Simulation summary

We ran DFT (r2SCAN) on hafnium at the (10-11)[1-210] symmetric tilt grain boundary in hcp ruthenium (1 solute atom per 0.66 nm²) (remark: this method missed its lab check) and found that its segregation energy from a substitutional site in bulk Ru (negative if bound) (most stable site) is -0.52 eV.
We ran DFT (r2SCAN) on Mo at the coincidence interface of Ru(0001) with Ti-terminated TiN(111) (substituting on the most compressed Ru site, one solute atom per 1.01 nm², matched at 16:13 surface cells, rotated by 13.9°, TiN strained by 0.3% and 0.3%) (remark: not checked against measurements; an idealized interface, with no sites tried inside the TiN) and found that its segregation energy from a substitutional site in bulk Ru (negative if bound) is 0.02 eV.
We ran DFT (r2SCAN) on chlorine at the coincidence interface joining Ru(0001) to β-Si3N4(0001) (substituting for Ru on the interface plane, one solute atom per 1.58 nm², matched at 25:3 surface cells, rotated by 30°, Si3N4 strained by 2.6% and 2.6%) (remark: not checked against measurements; an idealized interface, with no sites tried inside the Si3N4; the solute relaxes over 1 Å off that site) and found that its segregation energy from a substitutional site in bulk Ru (negative if bound) is -2.94 eV.
We ran DFT (r2SCAN) on manganese at the coincidence-lattice interface between Ru(0001) and the O-terminated (0001) face of α-quartz SiO2 (most stable interstitial site, one solute atom per 0.82 nm², matched at 13:4 surface cells, rotated by 13.9°, SiO2 strained by -0.9% and -0.9%) (remark: not checked against measurements; an idealized interface, with no sites tried inside the SiO2) and found that its segregation energy from a substitutional site in bulk Ru (negative if bound) is -1.59 eV.
We ran DFT (r2SCAN) on Cl segregated to the coincidence interface between Ru(0001) and Si-terminated 3C-SiC(111) (solute on an Ru site 2.5 Å from the interface, one per 0.76 nm², 4:3 cell match, 30° rotation, SiC strain 1.4% and 1.4%) (remark: not checked against measurements; an idealized interface, with no sites tried inside the SiC) and found that its segregation energy from a substitutional site in bulk Ru (negative if bound) is -0.45 eV.